1. one Cu atom on free-standing monolayer 1H-MoSe2 with two neighbouring empty Se columns, where it lands: r²SCAN+rVV10 Bader charge of Cu 0.11 e, site-projected moment of Cu (Hirshfeld scheme) 0.00 μB, total magnetic moment 1 μB, shortest Cu–Se interatomic distance 2.40 Å, shortest Cu–Mo interatomic distance 2.50 Å
2. an extra Cu atom in borosilicate glass with four B to 15 Si, charge +1, mean over cells: r²SCAN (remark: the glass is a bond-switching model) Bader charge of Cu in the initial-state minimum before the hop 0.74 e, total magnetic moment in the initial state of migration 0 μB, NN distance of Cu (initial state, IS, of the migration path) 1.89 Å, host strain energy at the start of the migration path 0.61 eV
3. clean (111) surface of copper, surface Cu atom (bonded to 9 Cu, and to P of the adsorbate; 0.1 Å above the adsorbate-free surface's top heavy atom) beside reacted PCl3 (split into P (on Cu) and 3 × Cl (on Cu)), areal coverage of 1.14 per square nanometer: r²SCAN on r²SCAN+rVV10 geometries (remark: other products may be lower) Cu Bader charge (ground state) 0.07 e, Bader charge on Cu in the core-hole state, including the charge of the hole 0.56 e
4. an extra Cu atom in amorphous HfO2, charge 0, mean over cells: r²SCAN (remark: a learned potential made the glass; charge or spin leaves the guest in some cells; a saddle is unconfirmed; an electronic state is unsure) Cu Bader charge, transition-state configuration of migration 0.43 e, total magnetic moment at the transition state of migration 1 μB, nearest-neighbor distance of Cu at the transition state of migration 1.87 Å, network deformation energy of the glass in the activated state of the diffusion hop 1.33 eV
5. TaSi₂ (tantalum disilicide) (P6₂22), point defect Cuᵢ: r²SCAN Bader charge on Cu -1.75 e, Cu magnetic moment 0.0 μB, relaxation volume 16.5 Å3, d_min(Cu-Si) 2.11 Å, d_min(Cu-Ta) 2.67 Å
6. amorphous SiBCN with 8% H and one added Cu atom, q = -1, ensemble mean over amorphous models, lowest-energy site in each: r²SCAN (remark: the glass is a bond-switching model; the guest binds to a flaw of the glass in some cells) Bader charge of Cu 0.38 e, total magnetic moment 0 μB
7. an extra Cu atom in amorphous Ta50N32O18, relaxed from the largest voids, mean over sites: r²SCAN (remark: a learned potential made the glass) Bader charge of Cu at the saddle point of the lowest-barrier hop 0.29 e, Bader atomic volume of Cu at the saddle point of the lowest-barrier jump 14.0 Å3, Cu magnetic moment at the saddle point of the easiest hop 0.0 μB, nearest-neighbour distance of Cu at the saddle point of the lowest-barrier hop 2.06 Å
8. TiAlN2 (I41/amd), Cu on Al's site, an ordered alloy: r²SCAN Bader charge on Cu 0.73 e, Cu magnetic moment 0.0 μB, relaxation volume 2.6 Å3, d_min(Cu-N) 2.08 Å